{"compound": "MnZn2", "space_group": "Fd-3m", "method": "DFT (r2SCAN)", "heat of formation [eV per atom]": -0.1}
{"compound": "InRuO3", "space_group": "P31c", "method": "r2SCAN+rVV10", "calculated bandgap energy [eV]": 0.0}
{"compound": "TaOI2Cl", "space_group": "C2/m", "method": "r2SCAN+rVV10", "heat of formation [eV per atom]": -1.5}
{"compound": "CuGaO3", "space_group": "Immm", "method": "DFT (r2SCAN)", "ρ_calc [g cm⁻³]": 5.63, "energy above the convex hull of competing phases [meV per atom]": 170, "cohesive energy Ec [eV per atom]": 4.24, "D(EF) [per eV per atom]": 0.09}
{"compound": "YSe2F", "space_group": "P21", "method": "r2SCAN+rVV10", "ρ_calc [g cm⁻³]": 4.82, "energy above the convex hull of competing phases [meV per atom]": 45, "cohesive energy Ec [eV per atom]": 5.06}
{"compound": "CuSiO", "space_group": "P1", "method": "DFT (r2SCAN)", "magnetic moment [Bohr magnetons per atom]": 0.0}
{"compound": "BiVSiO6", "space_group": "Pc", "method": "r2SCAN+rVV10", "calculated bandgap energy [eV]": 2.1}
{"compound": "Ag4NiTe4", "space_group": "Immm", "method": "r2SCAN+rVV10", "average volume per atom [Å3/atom]": 22}